Simulation summary

formula; case; functional; remark; SAM thickness (uncoated surface's top atom to molecules' top atom, H atoms excluded) [Å]
pristine Pd(111); ordered monolayer of the thiol C8H18S (R-SH → RS* + ½ H2, R = octyl), coverage 3.81 molecules nm⁻², 1 per surface cell; rev-vdW-DF2; "this kind of calculation missed its lab check; r2SCAN+rVV10's magnetism here may be an artefact"; 8.7
clean (10-10) facet of AlN; ordered monolayer of the carboxylic acid C12H22O2 (R-COOH → RCOO* + H*, R = undec-10-enyl, H* on a surface anion), coverage 2.59 molecules nm⁻², 2 per surface cell; rev-vdW-DF2; this kind of calculation missed its lab check; 8.1